Q: What does ωB97X-D3(BJ) give for the gas-phase formation of WH₂(CH₃)₄ and BH₂CH₃ from WH(CH₃)₅ and BH₃ via ligand exchange?
A: The W-H distance (new bond in the first product) is 1.68 Å, the W-H Mayer bond order (new bond in the first product) is 0.92, the Hirshfeld charge on the W in the first product is 0.54 e, the B-C distance (new bond in the second product) is 1.56 Å, the B-C Mayer bond order (new bond in the second product) is 1.16 and the Hirshfeld charge on the B in the second product is 0.18 e.

Task: estimate the DFT-r2SCAN result for the W-H pair (W on Mo's site and interstitial H) in molybdenum in Im-3m, no. 229 (supercell size: 108 sites).
Answer: W-H distance (in the most stable configuration found) 4.80 Å